freestanding (001)-oriented Hf₀.₅Zr₀.₅O₂ thin film 6 cation layers thick, cut from the ferroelectric orthorhombic Pca2_1 phase, slab with 1 HF taken up per side in a 26 Å² cell, c as the polar axis, Hf planes alternating with Zr planes, positive/negative faces defined as cut | r²SCAN+rVV10 (remark: not checked against measurements; the film left that phase as it relaxed, and what it became depends on the search) | mean bond length of F bound to 1 cation (at the polarization's negative face) 1.97 Å | mean Bader charge of F bound to 1 cation (at the polarization's negative face) -0.74 e | ⟨dM–O⟩ for μ_2-O at the negative polar surface 1.96 Å | avg. O Bader charge (bound to 2 cations, negative polar face) -1.20 e | ⟨dM–O⟩ for μ_4-O at the negative polar surface 2.19 Å | avg. O Bader charge (bound to 4 cations, negative polar face) -1.37 e
slab model of the monoclinic HfO₂ (111) surface (P21/c, free-standing, 5 cation layers), O → 2 F substitution, 2 per 49 Å² on each side | r²SCAN+rVV10 (remark: not checked against measurements) | ⟨d(F–cation)⟩ for surface F bound to 1 cation 1.91 Å | average atoms-in-molecules (AIM) charge per surface F atom bonded to 1 cation -0.69 e | mean bond length of surface fluorine with 2 cation neighbours 2.12 Å | average Bader charge of 2-fold coordinated surface F -0.75 e | mean bond length of surface oxygen with 3 cation neighbours 2.11 Å | average Bader charge of 3-fold coordinated surface O -1.29 e